Simulation summary

We ran r2SCAN+rVV10 on Mn_5 on TiN(111):NH, with NH in all sites of the next N layer (remark: an idealized termination; this method missed its lab check; reactions weren't searched for, so a lower one may exist) and found that its energy of a form that breaks surface bonds, relative to the lowest intact form is -3.80 eV.